Simulation summary

Cs2HfCl4Br2 in C2/m | r²SCAN (remark: without LO-TO splitting) | ω_max(Γ) 307 1/cm
ScAuTe2 in R3m | GGA-PBEsol | E_form -0.70 eV per atom
Pb₄SnTe₅ in Immm, orthorhombic | r²SCAN | cell volume per atom 34.4 Å^3/atom
ZrTiTa₂Mo₆ in Amm2, orthorhombic, -0.5% biaxial strain in the (001) plane | OFR2 | electronic DOS in a window of about ±0.2 eV centered on the Fermi energy 0.863 states/eV per atom